According to DFT-PBE, a 2D slab of HfPt2Se6 [C2/m] (2-layer slab) has an ionization potential of 5.28 eV.
According to RPBE, the (010) surface of Ti2HfCN2 [Imm2] (6.5 Å film) (remark: doubtful: it includes the strain energy of another functional's geometry) has a surface formation energy of 1.23 J/m².
At the revPBE+D3(BJ) level, the (10-10) surface plane of In6SbAs2P3 [P31m] (6.5 Å thin film) (remark: doubtful: it includes the strain energy of another functional's geometry) shows a surface formation energy of 0.77 J/m².
At the DFT-PBEsol level, the (010) surface of NiSb2 [Pnnm] (15.9 Å film) shows a N(E) within ~0.2 eV of EF of 0.504 states/eV per atom.
At the MACE-MPA-0 (machine-learned potential) level, a neutral vacant P site (Va_{P}) (next to 6 Y) in Y3TlP4 [Pm-3m] (32-atom supercell, elemental reference states) shows a defect formation energy of 2.56 eV.
According to DFT-r2SCAN, a neutral Li vacancy (next to 1 As, 4 Li and 3 Sb) in Li6SbAs [R-3m] (32-atom cell) (remark: doubtful) has a net spin magnetic moment per cell of 0.000 μ_B and a largest single-site spin moment (m_max) of 0.000 μ_B.
According to DFT-r2SCAN, the (1 0 0) surface plane of Hf5ZrN6 [C2/m] (9.7 Å thin film) (remark: doubtful: it includes the strain energy of another functional's geometry) has a surface formation energy of 2.94 J/m².
At the DFT-PBE level, YInScAlN4 [Cm] shows a D_calc of 4.663 g cm⁻³, a mean distance to the closest neighbouring atom of 2.029 Å, a cell length a of 12.53 Å, a lattice parameter b of 3.507 Å, a cell parameter along the c axis of 6.098 Å and a ∠(a, c) of the conventional cell of 118.1 degrees.